When a tetragonal NaMgAs(0 0 1) slab in P4/nmm (14.2 Å thick) is calculated with LAK (remark: doubtful: it includes the strain energy of another functional's geometry), the γ_surf is 0.3 J/m2.

When an orthorhombic ordered In0.5Al0.5N(1 0 0) slab in Pmn21 (9.9 Å thick) is calculated with PBEsol, the γ_surf is 1.6 J/m2.

We ran PBE on a monoclinic GaAlS3(0 0 1) slab in C2/m (20.6 Å thick) and found that its γ_surf is 0.6 J/m2.

When the (110) surface of zinc-blende InSb in F-43m (14.1 Å film) is calculated with r2SCAN (remark: doubtful: it includes the strain energy of another functional's geometry), the γ_surf is 0.4 J/m2.